| Crystal | Space group | Functional | Theoretical smallest direct gap [eV] |
|---|---|---|---|
| MgCd6Se5Te2 | R3m, No. 160 | GW (G₀W₀@r²SCAN) | 1.058 |